{"formula": "PhSH adsorbed on bare Co(0001)", "case": "coverage 1.19 per nm², intact", "xc": "rev-vdW-DF2", "remark": "the same calculation in r2SCAN+rVV10 missed its lab check; at best metastable, as a reacted form is lower in r2SCAN+rVV10", "ΔE_ads (negative means binding) [eV]": -2.03}
{"formula": "transition state of the gas-phase reaction CoCp2 + Si(NH2)4 → Co(NHSi(NH2)3)Cp + CpH", "case": "quartet path; second reactant: a molecular model of an amino group; surface modeled: silicon nitride", "xc": "ωB97X-D3(BJ)", "remark": "another of the model's groups binds in the highest saddle, which may lie too low", "length of the breaking Co–C bond [Å]": 2.62, "order of the breaking cobalt-carbon bond from Mayer analysis": 0.44, "length of the breaking H–N bond [Å]": 1.48, "order of the breaking hydrogen-nitrogen bond from Mayer analysis": 0.25, "length of the forming Co–N bond [Å]": 2.06, "forming-bond Co-N Mayer BO": 0.50}
{"formula": "pair of neutral P and Re atoms in vacuum", "case": "lowest electronic state found, head-on collision, vs. center-of-mass energy", "xc": "scalar-relativistic LDA", "remark": "not checked against measurements; lacks spin-orbit coupling, which matters here", "distance of closest approach r0 at E = 1 eV [Å]": 1.607, "distance of closest approach r0 at E = 3 eV [Å]": 1.561, "distance of closest approach r0 at E = 10 eV [Å]": 1.453, "distance of closest approach r0 at E = 30 eV [Å]": 1.282, "distance of closest approach r0 at E = 100 eV [Å]": 1.032, "distance of closest approach r0 at E = 300 eV [Å]": 0.806}
{"formula": "amorphous In-Zn oxide (In:Zn = 2:1)", "case": "O atom (bonded to 3 In at 2.09 to 2.14 Å), defect-free, quenched sample 1", "xc": "r2SCAN meta-GGA", "remark": "such values missed their lab check; a learned potential made the glass", "¹⁷O QCC (C_Q) [MHz]": 4.06, "electric-field-gradient (EFG) asymmetry η": 0.48}
{"formula": "GaAs", "sg": "No. 216", "case": "(111) intrinsic stacking fault, in-plane biaxial strain of −2% (negative = compressive), periodic array with 46 Å spacing", "xc": "r2SCAN meta-GGA", "remark": "not checked against measurements; a shift away from the gap comes only from the repetition", "calculated bandgap narrowing [eV]": 0.013, "valence-band offset relative to the perfect crystal (positive when the edge is higher) [eV]": 0.021, "CBM shift relative to the perfect crystal [eV]": 0.008}
{"formula": "isolated slab with 6 metal-atom layers built from bulk ferroelectric Pca21 HfO2 in the (001) orientation", "case": "polarization along c, 1 OH⁻ adsorbed on the positive surface and 1 H⁺ on the negative surface per 26 Å² cell", "xc": "LDA on r2SCAN+rVV10 geometries", "remark": "not checked against measurements; sensitive to the arrangement of H", "vacuum level difference between the polar faces (positive minus negative) [eV]": 0.11}
{"formula": "Ni/Si-terminated NiSi(010) with one Si atom 3.3 Å below the surface replaced by C", "case": "c > a > b cell setting", "xc": "rev-vdW-DF2", "remark": "this method missed its lab check on pure metals", "reaction energy for C substitution on the Si site, consuming CH4(g) and producing 2 H2(g) and Si(s) [eV]": 4.13, "segregation energy E_seg with respect to the same type of site at a depth of 5.0 Å (negative if this site is favoured) [eV]": 0.02}
{"formula": "amorphous In-Ga-Zn-O (In:Ga:Zn = 1:3:2)", "case": "Zn atom (bonded to 5 O; 3.92 Å from the defect) at an O vacancy holding one H (charge +1; as H on metal; the missing O was bonded to 2 In, 1 Ga and 1 Zn; nearest metals Ga at 1.7 Å, In at 2.1 Å, In at 2.6 Å, Zn at 2.6 Å and Ga at 3.7 Å)", "xc": "LAK on r2SCAN geometries", "remark": "such values missed their lab check; a learned potential made the glass", "⁶⁷Zn quadrupolar coupling constant C_Q [MHz]": 11.3}
{"formula": "H/Si(001)-(2×1), H-covered everywhere but the reaction site", "case": "reaction Si3H8(g) → SiH(SiH3)2* + H* (dissociative adsorption) at the two atoms of one dimer (bare Ge and bare Ge), in-plane supercell area 2.36 nm²", "xc": "HSE06-D3(BJ)//r2SCAN+rVV10", "remark": "r2SCAN+rVV10 missed its lab check on barriers", "Ea (relative to the adsorbed state) [eV]": 0.49, "transition-state energy relative to the separated reactants [eV]": -0.25, "Ea,rev [eV]": 2.09, "effective energy barrier (largest climb from any state to any later state on the path) [eV]": 0.49}
{"formula": "AlN(0001) with 75% of the surface Al atoms bearing NH2 and 25% bearing NH3", "case": "tricarbonyl(1,3-cyclohexadiene)ruthenium adsorbed, in-plane cell area 1.00 nm²", "xc": "r2SCAN+rVV10", "remark": "not checked against measurements; the polar slab has an unscreened field", "non-dissociative adsorption energy (negative if bound) [eV]": -0.63}
{"formula": "clean Cu(111) vs. methylated amorphous SiO2 as a proxy for SiOCH, with Si-CH3 and OH densities of 2.8 and 1.4 nm⁻²", "case": "initial uptake of bis(ethylcyclopentadienyl)ruthenium after the inhibitor 3-hexyne (100 Pa; a layer with a one-molecule gap in each cell wherever it stays), 10 Pa precursor partial pressure", "xc": "transition-state theory on r2SCAN+rVV10 (no better than guessing on published processes)", "remark": "this method missed its lab check on sticking probabilities; first steps on ideal surfaces, not a film's selectivity; one patch of a glass that a learned potential made; the slab may have a lower form; this approach missed its lab check on selectivity; uptake on Cu(111) is rough; uptake on SiOCH may be too high", "log10 of the uptake rate ratio of Cu(111) to SiOCH at 250 °C": 9.3, "log10 of the uptake rate ratio of Cu(111) to SiOCH at 350 °C": 7.1}
{"formula": "Al(CH3)Cl(ads) on RhAl(110) with Al/Rh termination", "xc": "optB88-vdW//rev-vdW-DF2", "remark": "the same calculation in rev-vdW-DF2 missed its lab check", "formation energy w.r.t. Al(s) + CH4(g) + HCl(g) + H2(g) [eV]": -2.34}